Calculated properties

We ran HSE06 on monoclinic CdI2O2Pb2 (C2/m) and found that its computed bandgap is 3.0 eV.

When ZrNbMo4 (P-3m1) is calculated with PET-OMat-S (machine-learned potential) (remark: without LO-TO splitting), the maximum zone-center phonon frequency (no LO-TO splitting) is 263 cm⁻¹.